Computed values

* HCHO* → HCO* + H* on Ru(0001) at an hfac precoverage of 1.3 nm⁻², 1.59 nm² cell, hfac: hexafluoroacetylacetonate: harmonic transition-state theory on r2SCAN+rVV10//rev-vdW-DF2 (remark: the same calculation in rev-vdW-DF2 missed its lab check on clean surfaces' barriers) log10 of the rate constant of the forward reaction in s⁻¹ at 200 °C 13.0, log10 of the rate constant of the forward reaction in s⁻¹ at 300 °C 13.1, log10 of the rate constant of the forward reaction in s⁻¹ at 400 °C 13.1, log10 of the backward rate constant in site⁻¹ s⁻¹ at 300 °C and unit coverages 7.6
* Si(111), with one Cl on each top Si atom, etch step (*Si)2SiCl2 + Cl(g) → (*Si)SiCl3 + *Si• (Cl• breaking the Si-Si back bond; once the site has reacted with 1 Cl2), 1.15 nm² cell: r2SCAN+rVV10 (remark: this method missed its lab check on barriers; an adsorbed atom starts beneath the surface; includes the strain of a crowded layer; its electronic state is in doubt; other bonds change too; semilocal DFT tends to lower or remove radicals' barriers) backward reaction barrier 2.46 eV